At the rev-vdW-DF2//r2SCAN+rVV10 level, the etch step I(g) → I (on its neighbour Si and a further Si), with the surface's Si-Si parted (the first reaction of I• near the Si-Si back bond of (*Si)2(*SiH)SiI) on Si(100)-(2×1):H with one H on each dimer atom (periodic surface cell, 1.18 nm² in area) (remark: r2SCAN+rVV10 missed its lab check on barriers; a barrierless path may exist; a lower path may exist; another bond may react more easily; semilocal DFT tends to lower or remove radicals' barriers; the gas has taken charge in one state, which semilocal DFT tends to put too low; the saddle may be that of another motion) shows an activation barrier (from the adsorbed state) of 0.36 eV.